Simulation summary

Hf3SnO8 (I-42m) / r2SCAN+rVV10 (remark: doubtful: the cell and its end members may not have kept one structure) / enthalpy of mixing ΔH_mix from the P42/nmc end members HfO2 and SnO2: -12.26 meV atom⁻¹